compound	method	remark	thermodynamic threshold (T = 0 K) [eV]
gas-phase dissociative ionization e⁻ + MoCpMe(CO)3 → MoMe(CO)3 + Cp⁺ + 2 e⁻	r²SCAN-D4//ωB97X-D3(BJ)	not checked against measurements	11.99
gas-phase dissociative ionization e⁻ + GaCl(NMe3) → Ga(NMe3)⁺ + Cl + 2 e⁻	ωB97M-V//ωB97X-D3(BJ)	not checked against measurements	9.54